Simulation summary

[DFT-HSE06] C₁₀H₈O₆Zn in C2/c, (0 1 0) face, 2 H termination above 2 O, from the bulk band edges: ionization potential = 6.46 eV
[DFT-r2SCAN] BaLaMgO₆Ru in I-4, (1 0 0) face, 2 O termination above BaLaMgRuO₂, from the bulk band edges: ionization potential = 5.63 eV
[DFT-HSE06] Ag2AlBSe4 in I-4, (110) surface, ending in Se over AgAl, from the bulk band edges: ionization potential = 6.09 eV
[DFT-r2SCAN] ordered Mg₀.₇₅Zn₀.₂₅O in P-43m, (2 1 1) face, half a layer of Mg₂O₂ termination above MgZnO₂, from the bulk band edges: ionization potential = 6.16 eV
[DFT-HSE06] N₆Si₂Sr₅ in C2/c, (1 1 0) face, N termination above Sr, from the bulk band edges: ionization potential = 2.66 eV
[DFT-HSE06] Cl₁₂NiSc₇ in R-3, (10-10) face, Cl termination above Cl, Cl, half a layer of Sc, ScCl, Cl, ScCl and NiSc, from the bulk band edges: ionization potential = 4.14 eV
[DFT-HSE06] F₄HKOTe in P2₁, (1 0 -1) face, 2 F termination above Te, from the bulk band edges: ionization potential = 8.14 eV
[DFT-HSE06] CaF₄Pd in I4/mcm, (1 1 2) face, F termination above 2 F, from the bulk band edges: ionization potential = 7.23 eV
[DFT-HSE06] Cs2GeSe3 in C2/m, (20-1) surface, ending in Cs over Se, from the bulk band edges: ionization potential = 3.84 eV
[r²SCAN+rVV10] KC₆HO₄Cl₂·2H₂O in P2₁/c, (0 1 1) face, H (out of CHO) termination above O (out of CHO), H₂Cl (out of C₂H₂OCl), H, half a layer of O, C₂O (out of C₂H₂OCl), HO, CH (out of CHO), C, 2 O, HO, C₂HCl, CO (out of CHO) and KO, from the bulk band edges: ionization potential = 5.95 eV
[DFT-HSE06] BaF₆Ge₂ in C2/c, (1 1 0) face, half a layer of F termination above GeF, from the bulk band edges: ionization potential = 7.02 eV
[DFT-r2SCAN] α-copper(II) orthovanadate, (0 1 0) face, O (out of VO₂) termination above VO (out of VO₂) and CuO, from the bulk band edges: ionization potential = 8.10 eV
[r²SCAN+rVV10] AgBa₈Bi₅ in I-4, (1 0 0) face, half a layer of AgBi termination above 2 Ba, from the bulk band edges: ionization potential = 3.48 eV
[r²SCAN+rVV10] HgCdTe2 in P3m1, (10-10) surface, ending in half a plane of HgTe over CdTe, from the bulk band edges: ionization potential = 5.19 eV
[DFT-HSE06] S₄Y₂Zn in Pnma, (1 0 0) face, Y termination above 2 S, from the bulk band edges: ionization potential = 7.07 eV
[DFT-HSE06] cesium fluorosulfate (CsSO₃F) in P2₁/c, (0 1 0) face, half a layer of O termination above S, Cs, OF, OF, Cs, S and 4 O, from the bulk band edges: ionization potential = 8.51 eV
[DFT-r2SCAN] Cu₇O₁₂Y in Im-3, (2 1 1) face, O termination above YCu (out of YCu₃), O, O and O, from the bulk band edges: ionization potential = 6.03 eV
[DFT-r2SCAN] AsTe₃V₃ in P6₃/m, (10-10) face, Te termination above V, from the bulk band edges: ionization potential = 5.43 eV
[DFT-HSE06] InAl3P4 in P-43m, (210) surface, ending in half a plane of Al over P, Al (out of InAl) and P, from the bulk band edges: ionization potential = 6.39 eV
[DFT-HSE06] Ag2InAlSe4 in I-4, (101) surface, ending in Se over Al, Se and In, from the bulk band edges: ionization potential = 6.29 eV
[DFT-HSE06] La₃O₂₄Y₁₃ in C2, (0 0 1) face, YO₂ termination above Y₂O, YO₂ and O, from the bulk band edges: ionization potential = 5.81 eV
[r²SCAN+rVV10] Mg3HgSe4 in Pmn21, (100) surface, ending in Mg2Se2 over MgHgSe2, from the bulk band edges: ionization potential = 6.22 eV
[DFT-HSE06] As₂OSSr₅ in P4/mmm, (1 0 1) face, half a layer of Sr₂O termination above Sr, from the bulk band edges: ionization potential = 2.57 eV
[DFT-r2SCAN] MgP2 in P43212, (100) surface, ending in P over P and Mg, from the bulk band edges: ionization potential = 5.18 eV
[r²SCAN+rVV10] Hg2CdS3 in Cmc21, (110) surface, ending in HgCdS2 over Hg2S2, from the bulk band edges: ionization potential = 5.77 eV
[DFT-HSE06] O₇VY₃ in C222₁, (0 1 1) face, O termination above O, O and 3 O, from the bulk band edges: ionization potential = 7.14 eV
[DFT-r2SCAN] LaO₆ScTe in P-31c, (10-10) face, Sc (out of ScTe) termination above 2 O, 2 O, Te (out of ScTe) and 2 O, from the bulk band edges: ionization potential = 6.14 eV
[r²SCAN+rVV10] AlBr₄Tl in P2/c, (0 0 1) face, half a layer of Tl termination above Br, from the bulk band edges: ionization potential = 6.59 eV
[DFT-r2SCAN] Ba6SnNb4O18 in R-3m, (10-17) surface, ending in BaO over O and Ba, from the bulk band edges: ionization potential = 5.26 eV
[DFT-r2SCAN] CaReO₄Cl·2H₂O in Cmcm, (1 1 0) face, Ca termination above O, from the bulk band edges: ionization potential = 6.80 eV
[DFT-HSE06] CaO₅Sn₂ in P-1, (1 1 0) face, O termination above 2 O, from the bulk band edges: ionization potential = 7.76 eV
[DFT-HSE06] CCdFO₃Rb in P-6m2, (10-10) face, CdF termination above O, from the bulk band edges: ionization potential = 7.32 eV